a-InGaZnO4 (cooling rate 3 K/ps), O atom (bonded to 1 In and 2 Ga; to 1 In, 2 Ga and 1 Zn without the defect; 2.75 Å from the defect) at interstitial H (charge +1; as a hydroxyl; nearest metals Ga at 2.3 Å, Ga at 2.7 Å, In at 2.8 Å, Zn at 2.9 Å and In at 3.0 Å) / DFT (r2SCAN) (remark: such values missed their lab check; a learned potential made the glass; includes a lasting rearrangement of the glass; the sign means little, as η is near 1) / electric quadrupole coupling constant C_Q of the O-17 nucleus 4.38 MHz / quadrupole asymmetry parameter η 0.97
reaction CCCC* → 2 C2* on Al-terminated θ-CuAl2(001) / optB88-vdW//rev-vdW-DF2 (remark: the same calculation in rev-vdW-DF2 missed its lab check; the surface itself rearranges) / activation energy from the adsorbed reactant 1.06 eV
clean (111) surface of copper, reaction Zr(NMe2)4 → Zr(NMe2)3* + NMe2* (Zr(NMe2)4 = tetrakis(dimethylamido)zirconium) at a full inhibitor layer of acetic acid (bound by AcOH → C2H3O2* + ½ H2; 6.7 per nm²), less one molecule per cell,, 1.48 nm² surface unit cell / r2SCAN+rVV10 (remark: the inhibitors move aside, over an unknown barrier) / Bader partial charge on the reacting Zr atom in the transition-state structure 2.53 e / Bader partial charge on the reacting N atom in the transition-state structure -1.06 e
gas-phase dissociation AsH2(OiPr) → AsH2 + OiPr / ωB97M-V//ωB97X-D3(BJ) (remark: not checked against measurements) / ΔE_diss(0 K) 2.82 eV
pristine Ru(0001) slab, band of the N-H stretch of NH bonded to C and Ru (one mode per cell) at the reacting site after the step aniline → NHPh* + H* (aniline dissociates at a bond to H), 1.0 nm² supercell / rev-vdW-DF2 (remark: not checked against measurements; the product may have lower forms) / IR intensity per cell with the field normal to the surface 0.3 km/mol
α-quartz silica [P3_221, No. 154], interstitial N atom (N_i), charge -2, spin 1/2, about C1 symmetry, nucleus: O with 2 Si at 1.60 Å, 2.87 Å from the atom with the most spin / r2SCAN on HSE06 geometries (remark: this charge is never the stable one) / ¹⁷O quadrupole coupling constant -5.49 MHz / Voronoi spin population of the atom 0.009 electrons
*AlHF → *AlH + *F on RuAl(100) (Al-terminated) / RPBE//rev-vdW-DF2 / activation energy from the adsorbed reactant 0.54 eV
isolated Mo_ad on Ti(0001) (biaxial tension, ε = 1.5%) / RPBE (remark: the same calculation in r2SCAN+rVV10 missed its lab check on metal adatoms; functionals disagree on its spin) / adsorption energy referenced to the isolated gas-phase atom (negative if bound) -4.160 eV
m-hafnia, interstitial C atom (C_i), total magnetic moment 0 μB for q = +4 and 1 μB for q = +3, metastable configuration at q = +3 / HISS (remark: one charge is never the lowest (negative U); such values missed their lab check) / vertical photoluminescence energy for electron capture at charge +4 0.28 eV / vertical photoionization energy for electron emission from charge state +3 2.72 eV
Si0.5Ge0.5(100)-(2×1) with its dimer atoms each bearing one Cl, etch step (*Si)2(*SiCl)GeCl + HCl(g) → (*Si)2GeCl2 + *SiHCl (HCl breaking the Ge-Si dimer bond), Ge site with initial d(Ge–Cl) = 2.16 Å and d(Ge–Si) = 2.40, 2.41, 2.46 Å, 1.22 nm² supercell / r2SCAN+rVV10 (remark: not checked against measurements; one random arrangement of the alloy) / adsorption energy of the reactant in the initial state, negative when bound -0.16 eV / ΔE from the separated reactants to the product 0.16 eV
a 2-atom Zn cluster on bare AlN(10-10), lowest form found, unreacted with the surface / HSE06+D3(BJ)//r2SCAN+rVV10 (remark: the same calculation in r2SCAN+rVV10 missed its lab check) / binding energy per atom relative to isolated adatoms (positive = bound) -0.03 eV / adatom detachment energy (one atom, final state an isolated adatom) -0.07 eV / binding energy per atom relative to free atoms (positive = bound) 1.01 eV
orthorhombic titanium rhodium silicide (TiRhSi) [Pnma, No. 62], at the r2SCAN equilibrium geometry, lattice constants ordered b < a < c / HSE06 + Boltzmann transport with a constant mean free path (remark: not checked against measurements) / orbital magnetoresistance with the field perpendicular to the current (three-axis average, field × mean free path = 100 T nm) 1.3 % / orbital magnetoresistance with the field perpendicular to the current (three-axis average, field × mean free path = 1000 T nm) 32 % / longitudinal orbital magnetoresistance Δρ/ρ at Bℓ = 100 T nm, averaged over three axes 0.71 % / longitudinal orbital magnetoresistance Δρ/ρ at Bℓ = 1000 T nm, averaged over three axes 16 %
an isolated pair of neutral Cr and Cu atoms, lowest electronic state found, spin-unrestricted / scalar-relativistic Hartree-Fock (remark: unlike r2SCAN's) / N↑ − N↓ at 0.5 Å separation 5 / N↑ − N↓ at 1.1 Å separation 5
amorphous indium gallium oxide with an atomic In:Ga ratio of 3:1, Ga atom (neighbours O at 1.85, 1.86 and 1.92 Å; H at 1.57 Å; nearest metal In at 3.15 Å; 1.57 Å from the defect) at an O vacancy holding one H (charge +1; as H on metal; the missing O was bonded to 2 In and 1 Ga; nearest metals Ga at 1.8 Å, In at 2.6 Å, In at 2.6 Å, Ga at 2.9 Å and In at 3.6 Å) / HSE06 ΔSCF on r2SCAN geometries (remark: not checked against measurements; a learned potential made the glass; without the cell's charged background, about 0.2 eV higher per unit of positive charge) / Ga 2p core-level binding energy shift relative to the Ga average in the defect-free film 0.24 eV
a free-standing (011) film of 5 cation layers cut from monoclinic (P21/c) Hf0.5Zr0.5O2, Hf and Zr in alternate planes, bare / r2SCAN+rVV10 (remark: not checked against measurements; the k-mesh can miss a band edge) / ionisation energy I measured to the upper of the slab's two vacuum levels 6.46 eV / IE (lower-E_vac face) 6.07 eV / electron affinity (E_vac − EC), higher-E_vac face 2.48 eV / EA (lower-vacuum-level face) 2.09 eV / computed band gap (counting any surface states) 3.98 eV
interstitial C at the coherent interface of C54 TiSi2(001) with O-terminated α-quartz SiO2(0001), most stable site, one solute atom per 0.59 nm², matched at 1:1 surface cells, rotated by 0.1°, SiO2 strained by -2.9% and -3.4%, with a the shortest axis and c the longest / DFT (r2SCAN) (remark: an idealized interface, with no sites tried inside the SiO2) / minimum C-Si distance from the solute 1.84 Å / minimum C-Ti distance from the solute 2.34 Å / QTAIM charge of the C solute -2.69 e / Voronoi volume of the C solute 12.7 Å3
nitrogen incorporated in place of oxygen in an amorphous oxide of In, Ga and Zn in the atomic ratio 3:2:1, O site with Ga–O = 1.97 Å and In–O = 2.12, 2.19, 2.22 Å before defect formation, EF = E_CBM, chemical potentials from ½N2 and ½O2 / HSE06 (relaxed in HSE06) (remark: a learned potential made the glass; not checked against measurements, and a related check on crystals missed; one site in one model) / energy required to form the defect in charge state +1 5.82 eV / energy required to form the defect in charge state 0 4.71 eV / energy required to form the defect in charge state -1 4.08 eV
F-43m InAs host with cadmium incorporated at 1.56% of the indium lattice positions (2.8×10²⁰ cm⁻³), neutral dopants in a periodic supercell, lattice constants fixed at the undoped r2SCAN+rVV10 values, without SOC / TASK on r2SCAN geometries (remark: not checked against measurements) / VBM position above EF 0.116 eV / E_CBM − EF 0.760 eV
Cu4 supported on Si(100)-2×1 saturated with NH2 and H (one of each per dimer, all NH2 on the same side of the row), minimum-energy configuration found, non-reacted with the surface / r2SCAN+rVV10 (remark: this method missed its lab check; an atom lies within the surface; may include a change of the surface itself; includes the cost of raising sunken adatoms to the surface; rests on an intact structure that is metastable against reacting with the surface) / adatom detachment energy (one atom, final state an isolated adatom) 0.67 eV
Mg and Si co-doped wurtzite GaN (8.33% and 8.33% of cation sites, respectively), 0 GPa, Ga40Mg4Si4N48 quasirandom supercell, single configuration / DFT (r2SCAN) (remark: not checked against measurements) / a 3.176 Å / c-axis lattice parameter 5.170 Å
excess La atom in non-crystalline Al2SiO5, charge 0 e, most stable site in each amorphous cell, cell-averaged / PBEsol on r2SCAN geometries (remark: not checked against measurements; a learned potential made the glass; charge or spin leaves the guest in some cells) / formation energy with μ_La = E(bulk La) -0.91 eV / solution energy relative to a free La atom -5.66 eV
hexagonal silicon carbide (SiC) [P6_3mc, No. 186], Ti on Si's site at the triple Shockley stacking fault (5,3) on (0001), polytype 4H, Zhdanov numbers along the outward normal of the Si face, net charge 0 / HSE06 on r2SCAN geometries (VASP) (remark: not checked against measurements) / segregation energy E_seg from a cubic site in the bulk to the site nearest the stacking-fault plane (negative values indicate attraction) 0.078 eV / segregation energy at the most favorable site near the fault (relative to the bulk cubic site, negative if bound) 0.008 eV
gas-phase EI fragmentation pathway PtF5 + e⁻ → PtF4 + F⁺ + 2e⁻ / B2GP-PLYP-D3(BJ)//ωB97X-D3(BJ) (remark: not checked against measurements) / thermochemical onset at 0 K 18.68 eV
pristine rhodium (111) substrate, F atom (bonded to S; one of 2 alike) of intact adsorbed SF4, adsorbate coverage of 1.01 per nm² / r2SCAN+rVV10 / d(F–S) 1.62 Å / vertical distance above the highest heavy atom of the adsorbate-free surface 3.2 Å